crystal, space group, case, theory, remark, result
diffusion of the interstitial O along the coincidence interface of NiAl(110) with O-terminated α-quartz SiO2(0001), -, "near-coincidence 15:8 cell, rotated through 30°, SiO2 layer under 2.9% and 0.8% in-plane strain", r²SCAN, this method missed its lab check; an idealized interface; some host atoms leave their sites in the lowest form, "migration barrier along [001] 2.03 eV; migration barrier along [1-10] 2.03 eV; lowest-direction migration energy relative to bulk 1.97 eV; migration barrier in the easiest direction minus the bulk's, plus the segregation energy -1.41 eV"
argutite (GeO2), -, "Ar diffusing interstitially, path: the lowest for long-range travel along one line, charge 0", PBEsol, not checked against measurements, "migration barrier Em 0.27 eV; ΔVm (> 0 if the migration barrier rises under compression) 2.2 Å^3; strain derivative of the migration barrier for biaxial strain in the (001) plane (tensile positive) -54 meV/%; minimum strain derivative of the migration barrier over orientations, uniaxial stress along [100] (tensile strain positive) -47 meV/%; maximum strain derivative of the migration barrier over orientations, uniaxial stress along [100] (tensile strain positive) 20 meV/%"
RuAl, Pm-3m, "Ti diffusion by exchange with a vacancy, starting from Ti_Ru + V_Ru, lowest-energy pair with Ti moved to the Al site", RPBE on r2SCAN geometries, not checked against measurements; an upper bound; activation energies built on it missed their lab check, "migration barrier in all three dimensions 2.36 eV; peak energy of the highest impurity–vacancy exchange step, measured from the most strongly bound impurity–vacancy pair 1.69 eV"
HfB2, P6/mmm, "W diffusion by exchange with a vacancy, on the Hf sublattice, in a pair with one Hf vacancy", RPBE on r2SCAN geometries, not checked against measurements; a lower path may be missing; activation energies built on it missed their lab check, "migration barrier within the (001) plane 6.77 eV; peak energy of the highest impurity–vacancy exchange step, measured from the most strongly bound impurity–vacancy pair 6.77 eV"
diffusion of the interstitial O in bulk tetragonal MoSi2, -, -, rev-vdW-DF2, the same calculation in r2SCAN missed its lab check, migration activation energy 0.85 eV
Ta2AlC, P6_3/mmc, "Sn diffusion by exchange with a vacancy, on the Al sublattice, in a pair with one Al vacancy", RPBE on r2SCAN geometries, not checked against measurements; activation energies built on it missed their lab check, "migration barrier within the (001) plane 0.64 eV; peak energy of the highest impurity–vacancy exchange step, measured from the most strongly bound impurity–vacancy pair 0.54 eV"